Relaxed structures from a DFT study of the reaction O-Co(C5H5)* + MeOH → O-Co(OMe)* + CpH (co-reactant's ligand exchange; following O-H* + CoCp2 → O-Co(C5H5)* + CpH; the grafted Co is bonded to one O and one OH of the surface) on α-cristobalite SiO2(101) with 4.9 single silanols per nm²

They can include metastable forms and reference structures, such as a clean host or a free molecule. Learned potentials proposed many of the starting structures, and made any amorphous part.

A slab (C6CoH24O65Si32, net moment 1 μB), relaxed in r2SCAN+rVV10 with the first 40 atoms held:
128
Lattice="12.8567 0 0 -2.0524 12.6918 0 0 0 25" pbc="T T F"
H 7.08 2.814 6
H 3.353 5.987 6
H -0.375 9.16 6
H 8.755 12.333 6
H 1.73 0.184 6.474
H 10.859 3.357 6.474
H 7.132 6.53 6.474
H 3.405 9.703 6.474
O 5.86 1.102 7.332
O 2.133 4.275 7.332
O 11.262 7.448 7.332
O 7.535 10.621 7.332
Si 6.589 2.542 7.355
Si 2.862 5.715 7.355
Si -0.866 8.888 7.355
Si 8.264 12.061 7.355
Si 2.254 0.294 7.843
O 9.266 0.518 7.774
Si 11.383 3.467 7.843
O 5.539 3.691 7.774
Si 7.656 6.64 7.843
O 1.812 6.864 7.774
Si 3.929 9.813 7.843
O 10.942 10.037 7.774
O 0 2.816 7.898
O 9.129 5.989 7.898
O 5.402 9.162 7.898
O 1.675 12.335 7.898
Si 5.232 0.017 8.345
O 2.383 1.84 8.29
Si 1.505 3.19 8.345
O 11.512 5.013 8.29
Si 10.634 6.363 8.345
O 7.785 8.186 8.29
Si 6.907 9.536 8.345
O 4.058 11.358 8.29
O 7.806 2.577 8.414
O 4.078 5.75 8.414
O 0.351 8.923 8.414
O 9.48 12.096 8.414
Si 10.776 11.238 8.846
Si 9.106 1.72 8.853
O 10.407 2.677 8.864
Si 5.376 4.891 8.859
O 6.68 5.846 8.865
Si 1.651 8.069 8.863
O 2.958 9.016 8.862
O -0.777 12.191 8.865
O 5.279 0.64 9.828
O 1.523 3.822 9.83
O 10.651 6.999 9.827
O 6.94 10.169 9.824
O 10.524 10.653 10.327
O 8.929 1.149 10.354
O 5.178 4.334 10.365
O 1.46 7.555 10.386
O 9.174 5.341 11.235
O 5.464 8.505 11.235
O 1.73 11.674 11.219
Si 4.578 0.385 11.257
O 0.047 2.173 11.251
Si 0.855 3.578 11.274
Si 9.966 6.754 11.261
Si 6.248 9.924 11.251
O 3.575 1.619 11.541
O -0.144 4.803 11.61
O 8.945 7.961 11.592
O 5.232 11.139 11.558
Si 11.037 10.852 11.846
Si 9.38 1.365 11.895
Si 5.619 4.526 11.914
Si 1.892 7.783 11.936
O -0.357 10.221 12.024
O 10.848 0.765 12.179
O 7.103 3.948 12.168
O 3.364 7.169 12.196
O -1.7 12.417 12.23
O 9.476 2.931 12.274
O 5.703 6.092 12.315
O 5.73 0.403 12.403
Si 12.406 1.115 12.382
O 2.009 3.566 12.408
Si 8.653 4.314 12.385
O 11.118 6.768 12.398
Si 4.922 7.499 12.395
O 1.991 9.326 12.385
O 7.393 9.947 12.396
Si 1.144 10.723 12.419
Si 3.329 2.681 12.738
Si -0.401 5.925 12.749
Si 8.718 9.084 12.738
Si 5.013 12.249 12.718
O 8.317 0.573 12.822
O 4.58 3.707 12.849
O 9.99 10.079 12.819
O 0.841 6.952 12.854
O 8.897 5.011 13.841
O 5.195 8.226 13.84
O 1.263 11.542 13.78
O -0.177 1.759 13.856
H 3.204 0.905 14.088
H 0.748 1.738 14.144
O 3.004 1.86 14.105
H 5.054 10.521 14.114
O 4.799 11.454 14.135
H 9.805 4.966 14.171
O -0.743 5.202 14.171
H 6.11 8.17 14.153
O 8.372 8.362 14.159
H -0.354 4.336 14.334
H 8.748 7.489 14.318
H -0.879 8.84 14.382
H -1.819 11.32 14.867
H 3.228 11.357 15.093
C -0.688 9.422 15.272
Co 0.854 10.771 15.445
C -1.186 10.748 15.527
H 3.6 9.169 15.943
O 2.728 11.067 15.885
C 0.135 9.049 16.355
H 0.679 8.122 16.455
C 3.517 10.071 16.552
H 4.507 10.48 16.757
C -0.696 11.179 16.788
C 0.16 10.156 17.272
H -0.879 12.133 17.255
H 3.019 9.838 17.489
H 0.737 10.207 18.183

A slab (C6CoH24O65Si32, net moment 1 μB), relaxed in r2SCAN+rVV10 with the first 40 atoms held:
128
Lattice="12.8567 0 0 -2.0524 12.6918 0 0 0 25" pbc="T T F"
H 7.08 2.814 6
H 3.353 5.987 6
H -0.375 9.16 6
H 8.755 12.333 6
H 1.73 0.184 6.474
H 10.859 3.357 6.474
H 7.132 6.53 6.474
H 3.405 9.703 6.474
O 5.86 1.102 7.332
O 2.133 4.275 7.332
O 11.262 7.448 7.332
O 7.535 10.621 7.332
Si 6.589 2.542 7.355
Si 2.862 5.715 7.355
Si -0.866 8.888 7.355
Si 8.264 12.061 7.355
Si 2.254 0.294 7.843
O 9.266 0.518 7.774
Si 11.383 3.467 7.843
O 5.539 3.691 7.774
Si 7.656 6.64 7.843
O 1.812 6.864 7.774
Si 3.929 9.813 7.843
O 10.942 10.037 7.774
O 0 2.816 7.898
O 9.129 5.989 7.898
O 5.402 9.162 7.898
O 1.675 12.335 7.898
Si 5.232 0.017 8.345
O 2.383 1.84 8.29
Si 1.505 3.19 8.345
O 11.512 5.013 8.29
Si 10.634 6.363 8.345
O 7.785 8.186 8.29
Si 6.907 9.536 8.345
O 4.058 11.358 8.29
O 7.806 2.577 8.414
O 4.078 5.75 8.414
O 0.351 8.923 8.414
O 9.48 12.096 8.414
Si 10.774 11.237 8.848
Si 9.106 1.719 8.853
O 10.407 2.676 8.864
Si 5.377 4.892 8.858
O 6.681 5.846 8.864
Si 1.65 8.068 8.859
O 2.957 9.016 8.863
O -0.776 12.189 8.866
O 5.286 0.658 9.82
O 1.528 3.818 9.831
O 10.659 6.997 9.827
O 6.93 10.173 9.826
O 10.514 10.66 10.332
O 8.928 1.148 10.356
O 5.183 4.338 10.366
O 1.457 7.527 10.371
Si 4.591 0.378 11.246
O 0.066 2.154 11.249
O 9.199 5.327 11.235
O 5.506 8.48 11.244
O 1.764 11.656 11.17
Si 0.868 3.563 11.276
Si 9.986 6.743 11.264
Si 6.272 9.908 11.267
O 3.573 1.595 11.554
O -0.136 4.783 11.618
O 8.965 7.946 11.604
O 5.238 11.098 11.617
Si 11.053 10.845 11.845
Si 9.392 1.355 11.894
Si 5.635 4.517 11.914
Si 1.91 7.754 11.913
O -0.334 10.213 11.971
O 10.861 0.75 12.164
O 7.12 3.935 12.154
O 3.384 7.142 12.16
O -1.683 12.405 12.246
O 9.491 2.918 12.283
O 5.723 6.076 12.336
O 2.011 9.302 12.34
O 5.748 0.404 12.385
Si 12.418 1.102 12.382
O 2.023 3.555 12.409
Si 8.669 4.302 12.382
O 11.142 6.758 12.398
Si 4.935 7.482 12.396
O 7.437 9.945 12.391
Si 1.172 10.699 12.361
Si 3.342 2.67 12.743
Si 8.751 9.073 12.749
Si 5.021 12.247 12.735
O 8.333 0.561 12.828
O 4.601 3.688 12.844
Si -0.382 5.91 12.754
O 0.868 6.931 12.849
O 10.034 10.055 12.836
O 1.304 11.519 13.717
O 8.904 5.002 13.839
O 5.164 8.218 13.841
O -0.182 1.76 13.853
H 3.259 0.926 14.135
O 3.026 1.872 14.124
H 0.736 1.722 14.16
H 9.811 4.963 14.171
O -0.724 5.194 14.178
H 6.072 8.188 14.174
O 8.404 8.355 14.171
H -0.623 8.958 14.235
H 4.871 10.558 14.183
O 4.777 11.521 14.189
H -0.343 4.324 14.337
H 8.743 7.463 14.308
H 3.282 11.88 15.112
C -0.269 9.301 15.195
Co 1.1 10.802 15.427
H 1.485 7.968 15.59
H -1.7 10.96 15.665
O 2.621 11.976 15.833
C 0.845 8.775 15.912
C -0.847 10.368 15.961
H 6.098 0.101 17.084
C 0.998 9.567 17.073
C -0.064 10.538 17.122
C 3.315 11.983 17.083
H 3.818 11.03 17.26
H 1.786 9.465 17.805
H -0.215 11.275 17.896
H 2.575 12.156 17.861

A slab (C6CoH24O65Si32, net moment 1 μB), relaxed in r2SCAN+rVV10 with the first 40 atoms held:
128
Lattice="12.8567 0 0 -2.0524 12.6918 0 0 0 25" pbc="T T F"
H 7.08 2.814 6
H 3.353 5.987 6
H -0.375 9.16 6
H 8.755 12.333 6
H 1.73 0.184 6.474
H 10.859 3.357 6.474
H 7.132 6.53 6.474
H 3.405 9.703 6.474
O 5.86 1.102 7.332
O 2.133 4.275 7.332
O 11.262 7.448 7.332
O 7.535 10.621 7.332
Si 6.589 2.542 7.355
Si 2.862 5.715 7.355
Si -0.866 8.888 7.355
Si 8.264 12.061 7.355
Si 2.254 0.294 7.843
O 9.266 0.518 7.774
Si 11.383 3.467 7.843
O 5.539 3.691 7.774
Si 7.656 6.64 7.843
O 1.812 6.864 7.774
Si 3.929 9.813 7.843
O 10.942 10.037 7.774
O 0 2.816 7.898
O 9.129 5.989 7.898
O 5.402 9.162 7.898
O 1.675 12.335 7.898
Si 5.232 0.017 8.345
O 2.383 1.84 8.29
Si 1.505 3.19 8.345
O 11.512 5.013 8.29
Si 10.634 6.363 8.345
O 7.785 8.186 8.29
Si 6.907 9.536 8.345
O 4.058 11.358 8.29
O 7.806 2.577 8.414
O 4.078 5.75 8.414
O 0.351 8.923 8.414
O 9.48 12.096 8.414
Si 9.108 1.721 8.851
O 10.408 2.678 8.863
Si 5.377 4.891 8.856
O 6.679 5.848 8.864
Si 1.646 8.066 8.85
O 2.957 9.012 8.866
Si 10.778 11.238 8.851
O -0.775 12.192 8.864
O 5.275 0.641 9.826
O 1.545 3.832 9.824
O 10.67 7.005 9.823
O 6.9 10.16 9.837
O 1.408 7.496 10.343
O 10.56 10.665 10.344
O 8.942 1.153 10.353
O 5.189 4.33 10.362
O 0.137 2.118 11.221
O 9.194 5.341 11.212
Si 4.622 0.377 11.275
Si 0.893 3.549 11.266
Si 9.995 6.747 11.258
O 5.49 8.52 11.326
Si 6.273 9.945 11.307
O 1.801 11.649 11.265
O 3.589 1.587 11.577
O -0.151 4.734 11.614
O 8.986 7.953 11.605
O 5.273 11.153 11.679
Si 9.435 1.377 11.881
Si 5.659 4.512 11.903
Si 1.903 7.682 11.87
Si 11.1 10.836 11.861
O 3.371 7.028 12.039
O -0.288 10.204 12.017
O 10.906 0.764 12.128
O 7.143 3.924 12.135
O 9.546 2.947 12.25
O 5.751 6.077 12.313
O 2.063 9.223 12.306
O -1.642 12.394 12.279
O 5.784 0.443 12.396
Si 12.46 1.096 12.368
O 2.047 3.569 12.4
Si 8.689 4.308 12.36
O 11.153 6.732 12.392
Si 4.889 7.438 12.367
O 7.466 9.95 12.4
Si 1.236 10.635 12.416
Si 3.364 2.684 12.743
Si -0.384 5.865 12.746
O 8.392 0.615 12.839
O 4.625 3.696 12.845
O 0.877 6.875 12.834
Si 8.776 9.075 12.757
O 10.066 10.051 12.836
Si 5.068 12.314 12.807
O -0.155 1.793 13.827
O 8.909 5.013 13.817
O 1.434 11.303 13.846
O 4.911 8.089 13.877
H 0.762 1.77 14.137
O 3.024 1.915 14.14
H 3.325 0.997 14.211
H 9.809 4.964 14.168
O -0.71 5.153 14.176
H 5.782 8.353 14.201
O 8.462 8.355 14.181
H -0.404 4.244 14.286
H 8.714 7.429 14.271
H -0.957 8.625 14.254
O 4.926 11.703 14.294
H 4.075 11.3 14.522
H 3.491 9.188 14.578
C -0.574 9.035 15.176
H -1.427 11.109 15.168
O 3.146 9.777 15.279
Co 1.182 10.149 15.307
C -0.82 10.364 15.661
H 0.733 7.421 15.953
C 0.316 8.411 16.067
H 4.943 9.604 16.293
C 3.877 9.477 16.483
H 3.666 8.46 16.816
C -0.124 10.53 16.894
C 0.608 9.343 17.126
H 3.554 10.192 17.234
H -0.114 11.418 17.506
H 1.267 9.158 17.962

A slab (C6CoH24O65Si32, net moment 3 μB), relaxed in r2SCAN+rVV10 with the first 40 atoms held:
128
Lattice="12.8567 0 0 -2.0524 12.6918 0 0 0 25" pbc="T T F"
H 7.08 2.814 6
H 3.353 5.987 6
H -0.375 9.16 6
H 8.755 12.333 6
H 1.73 0.184 6.474
H 10.859 3.357 6.474
H 7.132 6.53 6.474
H 3.405 9.703 6.474
O 5.86 1.102 7.332
O 2.133 4.275 7.332
O 11.262 7.448 7.332
O 7.535 10.621 7.332
Si 6.589 2.542 7.355
Si 2.862 5.715 7.355
Si -0.866 8.888 7.355
Si 8.264 12.061 7.355
Si 2.254 0.294 7.843
O 9.266 0.518 7.774
Si 11.383 3.467 7.843
O 5.539 3.691 7.774
Si 7.656 6.64 7.843
O 1.812 6.864 7.774
Si 3.929 9.813 7.843
O 10.942 10.037 7.774
O 0 2.816 7.898
O 9.129 5.989 7.898
O 5.402 9.162 7.898
O 1.675 12.335 7.898
Si 5.232 0.017 8.345
O 2.383 1.84 8.29
Si 1.505 3.19 8.345
O 11.512 5.013 8.29
Si 10.634 6.363 8.345
O 7.785 8.186 8.29
Si 6.907 9.536 8.345
O 4.058 11.358 8.29
O 7.806 2.577 8.414
O 4.078 5.75 8.414
O 0.351 8.923 8.414
O 9.48 12.096 8.414
Si 10.774 11.236 8.85
Si 9.108 1.72 8.85
O 10.408 2.677 8.864
Si 5.378 4.893 8.854
O 6.681 5.848 8.864
Si 1.65 8.066 8.856
O 2.956 9.017 8.863
O -0.777 12.188 8.866
O 5.259 0.653 9.828
O 1.535 3.816 9.833
O 10.67 7.006 9.821
O 6.923 10.174 9.828
O 10.508 10.65 10.329
O 8.938 1.148 10.353
O 5.194 4.33 10.359
O 1.461 7.5 10.359
O 9.22 5.319 11.21
O 5.501 8.486 11.248
O 1.769 11.647 11.204
Si 4.588 0.373 11.271
O 0.11 2.126 11.252
Si 0.885 3.548 11.281
Si 9.999 6.738 11.255
Si 6.281 9.905 11.277
O 3.583 1.586 11.63
O -0.139 4.751 11.626
O 8.967 7.928 11.6
O 5.254 11.095 11.652
Si 11.064 10.811 11.84
Si 9.427 1.36 11.882
Si 5.671 4.521 11.895
Si 1.926 7.716 11.897
O -0.327 10.162 11.933
O 10.889 0.741 12.144
O 7.151 3.924 12.132
O 3.401 7.098 12.139
O -1.661 12.37 12.241
O 9.534 2.923 12.271
O 5.77 6.081 12.306
O 2.037 9.266 12.31
O 5.768 0.404 12.389
Si 12.451 1.071 12.378
O 2.04 3.565 12.414
Si 8.698 4.299 12.362
O 11.155 6.746 12.388
Si 4.945 7.466 12.386
O 7.45 9.928 12.394
Si 1.169 10.646 12.355
Si -0.376 5.893 12.749
Si 5.055 12.27 12.74
O 8.361 0.586 12.823
Si 3.367 2.708 12.777
O 4.638 3.712 12.839
O 0.887 6.898 12.839
Si 8.761 9.051 12.75
O 10.045 10.028 12.833
O 1.245 11.396 13.745
O 8.925 5.007 13.818
O 5.145 8.177 13.846
O -0.158 1.725 13.851
H 0.752 1.671 14.175
O 3.052 2.029 14.217
H 9.833 4.969 14.151
O -0.733 5.2 14.182
H 6.054 8.18 14.177
O 8.415 8.321 14.167
O 4.839 11.621 14.236
H 8.713 7.409 14.268
H 4.775 10.658 14.275
H -0.31 4.36 14.384
H 3.581 1.265 14.497
H 0.114 8.319 15.132
H 3.518 12.426 15.084
H 2.781 8.165 15.362
Co 1.607 10.917 15.488
O 4.791 0.02 15.614
C 0.716 8.842 15.861
C 2.124 8.773 15.966
H 5.86 1.478 16.636
C 5.26 0.591 16.845
C 0.243 9.796 16.798
C 2.531 9.666 16.994
H -0.788 10.078 16.951
H 3.546 9.816 17.333
H 4.382 0.875 17.42
H 3.797 12.558 17.409
C 1.364 10.298 17.52
H 1.329 11 18.339

A slab (C5CoH20O64Si32, net moment 3 μB), relaxed in r2SCAN+rVV10 with the first 40 atoms held:
122
Lattice="12.8567 0 0 -2.0524 12.6918 0 0 0 25" pbc="T T F"
H 7.08 2.814 6
H 3.353 5.987 6
H -0.375 9.16 6
H 8.755 12.333 6
H 1.73 0.184 6.474
H 10.859 3.357 6.474
H 7.132 6.53 6.474
H 3.405 9.703 6.474
O 5.86 1.102 7.332
O 2.133 4.275 7.332
O 11.262 7.448 7.332
O 7.535 10.621 7.332
Si 6.589 2.542 7.355
Si 2.862 5.715 7.355
Si -0.866 8.888 7.355
Si 8.264 12.061 7.355
Si 2.254 0.294 7.843
O 9.266 0.518 7.774
Si 11.383 3.467 7.843
O 5.539 3.691 7.774
Si 7.656 6.64 7.843
O 1.812 6.864 7.774
Si 3.929 9.813 7.843
O 10.942 10.037 7.774
O 0 2.816 7.898
O 9.129 5.989 7.898
O 5.402 9.162 7.898
O 1.675 12.335 7.898
Si 5.232 0.017 8.345
O 2.383 1.84 8.29
Si 1.505 3.19 8.345
O 11.512 5.013 8.29
Si 10.634 6.363 8.345
O 7.785 8.186 8.29
Si 6.907 9.536 8.345
O 4.058 11.358 8.29
O 7.806 2.577 8.414
O 4.078 5.75 8.414
O 0.351 8.923 8.414
O 9.48 12.096 8.414
Si 9.105 1.72 8.854
O 10.407 2.674 8.865
Si 5.376 4.893 8.858
O 6.68 5.846 8.865
Si 1.646 8.067 8.855
O 2.959 9.01 8.864
Si 10.781 11.238 8.852
O -0.776 12.196 8.862
O 5.281 0.664 9.817
O 1.536 3.825 9.827
O 10.648 6.998 9.826
O 6.945 10.137 9.841
O 10.582 10.668 10.346
O 8.916 1.155 10.361
O 5.173 4.351 10.371
O 1.401 7.528 10.357
Si 4.582 0.363 11.235
O 0.05 2.164 11.22
O 9.184 5.333 11.236
O 1.79 11.623 11.157
Si 0.859 3.567 11.263
Si 9.978 6.749 11.267
O 5.483 8.489 11.296
Si 6.299 9.891 11.292
O 3.549 1.561 11.555
O -0.144 4.783 11.603
O 8.965 7.956 11.616
O 5.277 11.11 11.594
Si 9.386 1.362 11.898
Si 5.616 4.509 11.922
Si 1.887 7.718 11.89
Si 11.085 10.876 11.874
O 3.354 7.057 12.04
O -0.301 10.266 12.084
O 10.856 0.759 12.156
O 7.105 3.936 12.151
O 9.473 2.924 12.295
O 2.036 9.26 12.335
O -1.667 12.446 12.25
O 5.749 0.409 12.368
Si 12.41 1.126 12.37
O 2.012 3.541 12.399
Si 8.652 4.312 12.383
O 5.685 6.06 12.392
O 11.138 6.748 12.392
Si 4.874 7.456 12.382
O 7.441 9.915 12.433
Si 1.239 10.683 12.389
Si 3.323 2.649 12.734
Si 5.021 12.253 12.699
O 8.335 0.554 12.839
O 4.588 3.657 12.839
Si -0.394 5.897 12.753
Si 8.79 9.074 12.784
O 10.03 10.108 12.825
O 0.862 6.909 12.851
O 1.485 11.498 13.735
O -0.207 1.819 13.829
O 8.862 5.02 13.839
O 5.025 8.235 13.815
H 3.198 0.899 14.106
O 3.007 1.853 14.12
O 4.679 11.48 14.128
H 0.7 1.762 14.162
H 9.769 5.023 14.175
O -0.734 5.156 14.165
H 8.596 7.403 14.245
O 8.635 8.365 14.229
H 5.098 10.614 14.239
H -0.419 4.252 14.274
H 5.027 7.702 14.613
Co 2.743 11.42 15.12
H 0.275 11.443 16.835
H 3.891 0.931 16.905
H 1.849 9.274 16.929
C 2.184 10.3 16.944
C 1.35 11.447 16.934
C 2.175 12.597 16.942
H 6.448 0.116 17.019
C 3.536 10.742 16.995
C 3.527 12.168 16.994
H 4.41 10.111 17.062

A slab (CCoH18O65Si32, net moment 1 μB), relaxed in r2SCAN+rVV10 with the first 40 atoms held:
117
Lattice="12.8567 0 0 -2.0524 12.6918 0 0 0 25" pbc="T T F"
H 7.08 2.814 6
H 3.353 5.987 6
H -0.375 9.16 6
H 8.755 12.333 6
H 1.73 0.184 6.474
H 10.859 3.357 6.474
H 7.132 6.53 6.474
H 3.405 9.703 6.474
O 5.86 1.102 7.332
O 2.133 4.275 7.332
O 11.262 7.448 7.332
O 7.535 10.621 7.332
Si 6.589 2.542 7.355
Si 2.862 5.715 7.355
Si -0.866 8.888 7.355
Si 8.264 12.061 7.355
Si 2.254 0.294 7.843
O 9.266 0.518 7.774
Si 11.383 3.467 7.843
O 5.539 3.691 7.774
Si 7.656 6.64 7.843
O 1.812 6.864 7.774
Si 3.929 9.813 7.843
O 10.942 10.037 7.774
O 0 2.816 7.898
O 9.129 5.989 7.898
O 5.402 9.162 7.898
O 1.675 12.335 7.898
Si 5.232 0.017 8.345
O 2.383 1.84 8.29
Si 1.505 3.19 8.345
O 11.512 5.013 8.29
Si 10.634 6.363 8.345
O 7.785 8.186 8.29
Si 6.907 9.536 8.345
O 4.058 11.358 8.29
O 7.806 2.577 8.414
O 4.078 5.75 8.414
O 0.351 8.923 8.414
O 9.48 12.096 8.414
Si 9.108 1.722 8.846
O 10.408 2.676 8.864
Si 5.375 4.89 8.854
O 6.678 5.845 8.864
Si 1.65 8.064 8.855
O 2.953 9.021 8.863
Si 10.779 11.238 8.852
O -0.774 12.192 8.863
O 5.28 0.648 9.83
O 1.542 3.845 9.817
O 10.633 7.003 9.828
O 6.915 10.16 9.834
O 8.934 1.138 10.343
O 5.166 4.294 10.341
O 10.566 10.679 10.349
O 1.46 7.492 10.354
O 0.1 2.175 11.218
O 1.765 11.665 11.221
Si 4.589 0.389 11.258
Si 0.879 3.596 11.26
O 9.171 5.391 11.289
Si 9.983 6.792 11.29
O 5.476 8.514 11.306
Si 6.281 9.912 11.292
O 3.577 1.597 11.59
O -0.142 4.794 11.603
O 8.997 8.02 11.641
O 5.27 11.14 11.636
Si 9.446 1.395 11.857
Si 5.662 4.493 11.871
Si 1.94 7.693 11.889
Si 11.082 10.887 11.871
O 10.902 0.764 12.121
O 7.133 3.86 12.072
O 3.409 7.074 12.128
O -0.315 10.237 12.057
O 9.549 2.959 12.209
O 5.784 6.057 12.234
O -1.621 12.455 12.241
O 2.048 9.256 12.283
O 5.749 0.404 12.407
Si 12.453 1.136 12.359
O 2.041 3.598 12.386
Si 8.655 4.301 12.376
O 11.166 6.779 12.391
Si 4.96 7.433 12.416
O 7.441 9.972 12.412
Si 1.213 10.646 12.373
Si 3.349 2.716 12.743
Si 5.076 12.327 12.7
O 8.385 0.621 12.816
O 4.625 3.703 12.836
Si -0.377 5.912 12.756
O 0.893 6.911 12.845
Si 8.782 9.138 12.802
O 10.039 10.15 12.855
O -0.189 1.828 13.821
O 1.444 11.354 13.805
O 8.758 4.89 13.879
O 5.293 7.981 13.894
O 3.005 1.958 14.145
H 3.243 1.023 14.199
H 0.715 1.802 14.164
H 9.625 5.146 14.212
O -0.69 5.187 14.176
O 4.818 11.673 14.219
H -0.439 4.261 14.268
O 8.612 8.491 14.271
H 7.784 8.025 14.436
H 4.694 8.587 14.404
Co 2.995 10.936 14.635
H 5.513 11.117 14.595
H 2.219 8.107 15.348
O 3.764 9.508 15.391
C 2.933 8.561 16.046
H 3.563 7.767 16.456
H 2.382 9.025 16.869

A slab (CCoH18O65Si32, net moment 3 μB), relaxed in r2SCAN+rVV10 with the first 40 atoms held:
117
Lattice="12.8567 0 0 -2.0524 12.6918 0 0 0 25" pbc="T T F"
H 7.08 2.814 6
H 3.353 5.987 6
H -0.375 9.16 6
H 8.755 12.333 6
H 1.73 0.184 6.474
H 10.859 3.357 6.474
H 7.132 6.53 6.474
H 3.405 9.703 6.474
O 5.86 1.102 7.332
O 2.133 4.275 7.332
O 11.262 7.448 7.332
O 7.535 10.621 7.332
Si 6.589 2.542 7.355
Si 2.862 5.715 7.355
Si -0.866 8.888 7.355
Si 8.264 12.061 7.355
Si 2.254 0.294 7.843
O 9.266 0.518 7.774
Si 11.383 3.467 7.843
O 5.539 3.691 7.774
Si 7.656 6.64 7.843
O 1.812 6.864 7.774
Si 3.929 9.813 7.843
O 10.942 10.037 7.774
O 0 2.816 7.898
O 9.129 5.989 7.898
O 5.402 9.162 7.898
O 1.675 12.335 7.898
Si 5.232 0.017 8.345
O 2.383 1.84 8.29
Si 1.505 3.19 8.345
O 11.512 5.013 8.29
Si 10.634 6.363 8.345
O 7.785 8.186 8.29
Si 6.907 9.536 8.345
O 4.058 11.358 8.29
O 7.806 2.577 8.414
O 4.078 5.75 8.414
O 0.351 8.923 8.414
O 9.48 12.096 8.414
Si 9.107 1.721 8.846
O 10.408 2.676 8.864
Si 5.375 4.89 8.854
O 6.678 5.845 8.864
Si 1.651 8.065 8.855
O 2.953 9.021 8.863
Si 10.779 11.239 8.851
O -0.774 12.192 8.863
O 5.282 0.653 9.827
O 1.541 3.841 9.819
O 10.632 7.001 9.829
O 6.914 10.162 9.833
O 8.932 1.138 10.345
O 5.165 4.291 10.339
O 10.568 10.678 10.349
O 1.466 7.496 10.356
O 0.085 2.185 11.223
O 1.751 11.674 11.204
Si 4.583 0.394 11.251
Si 0.874 3.599 11.262
O 9.172 5.39 11.294
Si 9.981 6.792 11.291
O 5.48 8.513 11.306
Si 6.279 9.915 11.291
O 3.572 1.604 11.579
O -0.136 4.807 11.603
O 8.994 8.021 11.641
O 5.262 11.139 11.63
Si 9.437 1.392 11.861
Si 5.659 4.492 11.869
Si 1.943 7.705 11.891
Si 11.08 10.891 11.872
O 10.893 0.762 12.129
O 7.129 3.859 12.073
O 3.409 7.086 12.143
O -0.316 10.245 12.067
O 9.541 2.955 12.216
O 5.781 6.056 12.229
O -1.627 12.46 12.238
O 2.056 9.272 12.274
O 5.739 0.402 12.401
Si 12.443 1.139 12.362
O 2.034 3.594 12.391
Si 8.651 4.3 12.379
O 11.164 6.783 12.393
Si 4.966 7.435 12.42
O 7.441 9.98 12.408
Si 1.213 10.661 12.367
Si 3.346 2.714 12.739
Si 5.063 12.322 12.7
O 8.375 0.615 12.819
O 4.62 3.704 12.835
Si -0.374 5.923 12.757
O 0.89 6.931 12.846
Si 8.779 9.142 12.8
O 10.038 10.151 12.855
O -0.194 1.825 13.826
O 1.47 11.362 13.797
O 8.75 4.89 13.882
O 5.311 7.989 13.891
O 3.01 1.945 14.138
H 3.263 1.014 14.186
H 0.711 1.795 14.167
O -0.679 5.197 14.178
H 9.614 5.156 14.214
O 4.793 11.656 14.209
H -0.431 4.271 14.267
O 8.602 8.495 14.269
H 7.767 8.042 14.431
H 4.683 8.522 14.449
H 5.525 11.184 14.626
Co 2.963 10.782 14.665
O 3.726 9.362 15.465
H 2.305 7.845 15.587
C 3.036 8.372 16.212
H 3.756 7.641 16.588
H 2.515 8.818 17.064
